Crystal & Space group & System & Theory & Remark & Result \\
\hline
Ga$_6$SbAs$_5$ & #156 & - & MACE-MPA-0+D3(BJ) (machine-learned potential) & - & formation energy from the elements -0.3 eV per atom \\
Eu3PBi & P-6m2 & on the lattice of Ba3PBi & r2SCAN & - & DOS within ~0.2 eV of E$_F$ 0.328 states/eV per atom; spin polarization ratio near the Fermi energy 92.72 %; maximum site-projected spin moment 6.908 Bohr magnetons \\
Sr$_2$TiNbO$_6$ & #123 & +1% axial strain in the [100] direction & PBE & - & c-axis lattice parameter 7.989 Å; density 5.292 g cm⁻³; average nearest-neighbor distance 2.149 Å; shortest center-to-vertex distance in the Sr coordination polyhedron 2.740 Å; maximum first-shell bond length around strontium 2.931 Å; average strain perpendicular to the loading direction -0.214 % \\
ordered ZnSe$_{0.75}$S$_{0.25}$ & #221 & - & CHGNet 0.3.0 (machine-learned potential) & without LO-TO splitting & highest Γ-point phonon frequency 120 cm^-1 \\